crystal, space group, system, method, result
Ga6As5Sb, No. 25, "Sn substituting for As (Sn_As) (site 2 of 3), substituted fraction x = 1/20", SG4, calculated energy gap between occupied and unoccupied states 0.000 eV
HfZrSn2S8, P2/m, -, rVV10, calculated energy gap between occupied and unoccupied states 0.000 eV
Sb4Te2Se, No. 12, "neutral Sb vacancy (V_Sb) (site 4 of 4), simulation box of 42 atoms", HSE06+D3(BJ), calculated energy gap between occupied and unoccupied states 0.000 eV
Mo4S5Se2Te, No. 156, "P substituting for S (P_S) (site 3 of 5), substituted fraction x = 1/15", HSE06+D3(BJ), calculated energy gap between occupied and unoccupied states 0.000 eV
In6AlAs4Sb3, No. 160, "neutral As vacancy (V_As) (site 1 of 4), simulation box of 42 atoms", HSE, calculated energy gap between occupied and unoccupied states 0.000 eV
wurtzite-stannite Cu2HgGeS4, -, "In substituting for Ge (In_Ge), substituted fraction x = 1/4", HSE, calculated energy gap between occupied and unoccupied states 0.000 eV
Li5HF4, No. 166, "Zn substituting for Li (Zn_Li) (site 2 of 3), substituted fraction x = 1/20", RS-DDH, calculated energy gap between occupied and unoccupied states 3.338 eV; total spin magnetic moment of the cell 1 μ_B; maximum local spin moment 0.066 μ_B
Ag2In2SSe3, No. 5, "Sb substituting for S (Sb_S), substituted fraction x = 1/4", GGA-PBEsol, calculated energy gap between occupied and unoccupied states 0.000 eV
wurtzite BP, P63mc, "Pt substituting for B, 1 in 36", GGA-PBEsol, calculated energy gap between occupied and unoccupied states 0.000 eV
InAl3P2Sb2, No. 35, "S substituting for Sb (S_Sb), S doping level: 25%", GGA-PBEsol, calculated energy gap between occupied and unoccupied states 0.000 eV
Ti4PdS8, No. 119, "neutral S vacancy (V_S) (3-fold site), simulation box of 26 atoms", HSE, calculated energy gap between occupied and unoccupied states 0.000 eV
SnPtSe4, No. 164, "Al substituting for Pt (Al_Pt), Al doping level: 25%", rev-vdW-DF2, calculated energy gap between occupied and unoccupied states 0.000 eV
VMoF6, R-3, "neutral Mo-on-V antisite, 32-atom cell", HSE, calculated energy gap between occupied and unoccupied states 1.997 eV; maximum local spin moment 2.010 μ_B
HfTiB4, No. 119, "Nb substituting for Ti (Nb_Ti), substituted fraction x = 1/9", MS-PBEl, calculated energy gap between occupied and unoccupied states 0.000 eV
SnGe15, Cm, "neutral Sn-on-Ge antisite (site 14 of 15), 48-atom cell", r²SCAN, calculated energy gap between occupied and unoccupied states 0.000 eV
beta-arsenic(III) telluride, -, "Bi substituting for Te (Bi_Te) (6-fold site), substituted fraction x = 1/21", LDA, calculated energy gap between occupied and unoccupied states 0.000 eV